DFT results

According to r²SCAN+rVV10, the HfSi (001) (Pnma)/AlInAs₂ (100) (P4̄m2) [zincblende (110)] interface has a shortest film–substrate distance of 2.40 angstrom and a potential step due to the interface dipole of -0.64 eV. According to r²SCAN+rVV10, the SiO₂ (011̄1) (P3₂21)/ScAlN₂ (110) (Pmc2₁) [wurtzite (10-10)] interface has a work of separation W_sep of 2.00 J/m², a shortest film–substrate distance of 1.70 angstrom and a potential step due to the interface dipole of 0.72 eV. According to r²SCAN+rVV10 with HSE06 band edges, Ge (111) (Fd3̄m) on SrY₂O₄ (001) (Pnma) has a valence band offset ΔEv (positive if lower in SrY₂O₄) of 3.10 eV and a conduction band offset ΔEc (positive if lower in SrY₂O₄) of -1.53 eV. At the r²SCAN+rVV10 level, P-4m2 CdZnTe2(100) [zincblende (110)] on Pm-3m LaAlO3(110) shows a work of separation W_sep of 0.53 J/m², a shortest film–substrate distance of 1.91 angstrom and a potential step due to the interface dipole of 0.74 eV. At the r²SCAN+rVV10 level, the La (0001) (P6₃/mmc)/SnO (001) (P4/nmm) interface shows a shortest film–substrate distance of 3.19 angstrom and a potential step due to the interface dipole of -0.58 eV. At the r²SCAN+rVV10 level, BeTe (110) (F4̄3m) on ZnSiAs₂ (110) (I4̄2d), lattice match 3 (remark: this method missed its lab check) shows a valence band offset ΔEv (positive if lower in ZnSiAs₂) of -0.06 eV and a conduction band offset ΔEc (positive if lower in ZnSiAs₂) of 0.64 eV. According to r²SCAN+rVV10 with HSE06 band edges, BaTiO₃ (100) (P4mm) on BiS₂ (101̄) (C2/m) has a valence band offset ΔEv (positive if lower in BiS₂) of -1.78 eV. At the r²SCAN+rVV10 level, the CaGa₄O₇ (201̄) (C2/c)/GeSe (100) (Pnma) interface shows a work of separation W_sep of 0.65 J/m², a shortest film–substrate distance of 1.84 angstrom and a potential step due to the interface dipole of -0.15 eV. At the r²SCAN with HSE06 band edges level, HfNi₂Si₂ deposited on SiGe (001) (remark: this method failed its lab check) shows an electron Schottky barrier of 0.73 eV and a hole Schottky barrier of 0.31 eV. According to r²SCAN+rVV10, Fm-3m Ir(111) on Fm-3m CaO(100) has a shortest film–substrate distance of 2.32 angstrom and a potential step due to the interface dipole of 2.93 eV. At the r²SCAN+rVV10 with HSE06 band edges level, Cu₂ZnSiS₄ (010) (Pmn2₁) on GeTe (111) (Fm3̄m) shows a valence band offset ΔEv (positive if lower in GeTe) of -1.31 eV and a conduction band offset ΔEc (positive if lower in GeTe) of 1.11 eV. At the r²SCAN with HSE06 band edges level, Ti3AlC2 on Ga2AsP(001) (remark: this method failed its lab check) shows an electron Schottky barrier of 0.75 eV and a hole Schottky barrier of 1.06 eV. According to r²SCAN+rVV10, the Ti₃Al (101̄0) (P6₃/mmc)/BaGeO₃ (001) (P2₁2₁2₁) interface (remark: this method failed a lab check: work of separation) has a work of separation W_sep of 1.90 J/m². According to r²SCAN+rVV10 with dielectric-dependent hybrid r²SCAN band edges, P-4m2 InGaAs2(100) [zincblende (110)] on P-4m2 InGaP2(112) [zincblende (110)], fit 4 (remark: not checked against measurements) has a valence band offset ΔEv (positive if lower in InGaP₂) of 0.55 eV and a conduction band offset ΔEc (positive if lower in InGaP₂) of -0.76 eV. According to r2SCAN, PdH deposited on GaN (101̄0) has an areal energy density of the interface of 0.85 J/m². At the r²SCAN+rVV10 level, I4/mmm VNi3(101) on Fd-3m La2Zr2O7(110) shows a shortest film–substrate distance of 1.83 angstrom and a potential step due to the interface dipole of 1.18 eV.